Simulation summary

Task: estimate the r²SCAN+rVV10 result for the band of the rock of CH3 bonded to C (mixed with the C-C stretch of CH3 bonded to C; the lower in wavenumber of 2 such; one mode per cell) at the reacting site after the step EtSH → SEt* + H* (EtSH dissociates at a bond to H) on Ru(0001) (clean) (1.0 nm² cell) (remark: the product may have lower forms).
Answer: share of the named motion in the band 47 %

Task: estimate the r²SCAN+rVV10 result for the band of the bend of NH bonded to Ga and Si (the lower in wavenumber of 2 such; one mode per cell) at the reacting site after the step N-H* + SiMe3(NMe2) → N-SiMe3* + HNMe2 on GaN(10-10) surface with each top-layer Ga capped by one NH₂ and each top-layer N by one H (1.0 nm² cell) (remark: the product may have lower forms).
Answer: share of the named motion in the band 58 %

Q: What does r²SCAN+rVV10 give for the band of the antisymmetric deformation of CH3 bonded to C (5 modes per cell) at the reacting site after the step Ru(dmbd)(CO)3 → Ru(dmbd)(CO)2* + CO* (dmbd = 2,3-dimethylbutadiene) on bare Al(111) (1.1 nm² cell) (remark: the product may have lower forms)?
A: The share of the named motion in the band is 68 %.

Q: What does r²SCAN+rVV10 give for the band of the bend of OH bonded to two Al (mixed with the bend of OH bonded to two Al and Ru; the lower in wavenumber of 2 such; one mode per cell) at the reacting site after the step O-H* + Ru(EtCp)2 → O-Ru(EtCp)* + EtCpH on hydroxylated α-Al2O3(0001), with 15.3 bridging OH per nm² (1.4 nm² cell) (remark: the product may have lower forms; less sure, as it couples to atoms that were held)?
A: The share of the named motion in the band is 40 %.

Q: What does r²SCAN+rVV10 give for the band of the symmetric stretch of H bonded to Mo and Si (mixed with the antisymmetric stretch of H bonded to Mo and Si; 2 modes per cell) at the reacting site before the step SiH2Cl* → SiH2* + Cl* (earlier: SiH2Cl2 dissociates at its bond to Cl) on Mo(110) (clean) (1.1 nm² cell)?
A: The share of the named motion in the band is 71 %.

Task: estimate the r²SCAN+rVV10 result for the band of the rock of CH2 bonded to C and Ru (mixed with the wag of CH2 bonded to C and Ru; one mode per cell) at the reacting site after the step O-H* + Ru(EtCp)(dmpd) → O-Ru(dmpd)* + EtCpH (dmpd = 2,4-dimethylpentadienyl) on hydroxylated α-cristobalite SiO₂(101) (single silanols, 4.9 OH/nm²) (1.6 nm² cell) (remark: the product may have lower forms).
Answer: share of the named motion in the band 30 %

Q: What does r²SCAN+rVV10 give for the band of the scissor of NH2 bonded to Si (mixed with the scissor of NH2 bonded to Hf and Si; 3 modes per cell) at the reacting site after the step N-H* + HfCl4 → N-HfCl3* + HCl on amorphous Si3N4 with 4.3 NH2 and 4.3 NH per nm² (1.2 nm² cell) (remark: one small patch, and a learned potential made the glass; the product may have lower forms)?
A: The share of the named motion in the band is 64 %.

Task: estimate the r²SCAN+rVV10 result for the band of the bend of OH bonded to Ga and In (one mode per cell) at the reacting site after the step O-H* + O-SiH2(NHtBu)* → (O)2SiH2* + tBuNH2 (earlier: SiH2(NHtBu)2 binds at O-H and loses NHtBu as tBuNH2) on amorphous InGaZnO₄ with a surface OH density of 6.9 nm⁻² (1.2 nm² cell) (remark: one small patch, and a learned potential made the glass; the product may have lower forms).
Answer: share of the named motion in the band 71 %

Task: estimate the r²SCAN+rVV10 result for the band of the rock of NH2 bonded to two Hf (3 modes per cell) at the reacting site before the step N-H* + HfCl4 → N-HfCl3* + HCl on m-HfO₂(001), aminated, with bridging NH₂ and bridging OH densities of 3.8 and 3.8 per nm² respectively (1.1 nm² cell).
Answer: share of the named motion in the band 80 %

Q: What does r²SCAN+rVV10 give for the band of the rock of CH3 bonded to Si (mixed with the antisymmetric Si-C stretch of CH3 bonded to Si; the 3rd highest in wavenumber of 3 such; 3 modes per cell) at the reacting site after the step SiMe3(NMe2) → SiMe3* + NMe2* on clean GaAs(110) (1.4 nm² cell) (remark: the product may have lower forms)?
A: The share of the named motion in the band is 66 %.

Q: What does r²SCAN+rVV10 give for the band of the Si-Si stretch of SiH3 bonded to Si (mixed with the motion of the slab's own bonds; one mode per cell) at the reacting site after the step SiH4(g) → SiH3* + H* (at the two atoms of one dimer (bare Si and bare Si)) on bare Si(001)-2×1 (2.4 nm² cell) (remark: the product may have lower forms)?
A: The share of the named motion in the band is 76 %.

Task: estimate the r²SCAN+rVV10 result for the band of the bend of CH bonded to two C and Ir (mixed with the C-C stretch of CH bonded to two C and Ir; the 4th highest in wavenumber of 5 such; 4 modes per cell) at the reacting site after the step RuCp2 → Ru(C5H5)* + C5H5* on Ir(111) (clean) (1.0 nm² cell) (remark: the product may have lower forms).
Answer: share of the named motion in the band 66 %

Q: What does r²SCAN+rVV10 give for the band of the Sn-O stretch of O bonded to Hf and two Sn (mixed with the skeletal bend at Hf bonded to three Cl and three O; skeletal bend at Sn bonded to six O; one mode per cell) at the reacting site after the step HfCl4 → HfCl3* + Cl* on adsorbate-free rutile SnO₂(110) (1.3 nm² cell) (remark: the product may have lower forms; less sure, as it couples to atoms that were held)?
A: The share of the named motion in the band is 43 %.

Task: estimate the r²SCAN+rVV10 result for the band of the Ti-Cl stretch of Cl bonded to Ti (one mode per cell) at the reacting site after the step HfCl4 → HfCl3* + Cl* on clean TiN(100) (1.2 nm² cell) (remark: the product may have lower forms; less sure, as it couples to atoms that were held).
Answer: share of the named motion in the band 77 %

Task: estimate the r²SCAN+rVV10 result for the band of the rock of CH3 bonded to Si (mixed with the antisymmetric Si-C stretch of CH3 bonded to Si; the 2nd highest in wavenumber of 3 such; 2 modes per cell) at the reacting site after the step SiMe3(NMe2) → SiMe3* + NMe2* on clean InAs(110) (1.6 nm² cell) (remark: the product may have lower forms).
Answer: share of the named motion in the band 46 %

Q: What does r²SCAN+rVV10 give for the band of the symmetric Si-Cl stretch of Cl bonded to Si (mixed with the Si-Si stretch of SiH bonded to two Cl and Si; one mode per cell) at the reacting site after the step SiH2Cl2(g) → SiHCl2* + H* (at the two atoms of one dimer (bare Si and bare Si)) on clean Si₀.₂₅Ge₀.₇₅(001)-2×1 (2.5 nm² cell) (remark: the product may have lower forms)?
A: The share of the named motion in the band is 59 %.

Task: estimate the r²SCAN+rVV10 result for the band of the bend of CH bonded to two C and Ru (mixed with the C-C stretch of CH bonded to two C and Ru; the 4th highest in wavenumber of 6 such; 2 modes per cell) at the reacting site after the step RuCp2 → Ru(C5H5)* + C5H5* on W(110) (clean) (1.1 nm² cell) (remark: the product may have lower forms).
Answer: share of the named motion in the band 56 %

Q: What does r²SCAN+rVV10 give for the band of the bend of OH bonded to Hf and Zr (mixed with the bend of OH bonded to Zr; the 3rd highest in wavenumber of 3 such; one mode per cell) at the reacting site after the step O-HfCl3* + H2O → O-HfCl2(OH)* + HCl (earlier: HfCl4 binds at O-H and loses Cl as HCl) on hydroxylated m-ZrO₂(-111) with 4.5 bridging OH/nm² (1.3 nm² cell) (remark: the product may have lower forms)?
A: The share of the named motion in the band is 52 %.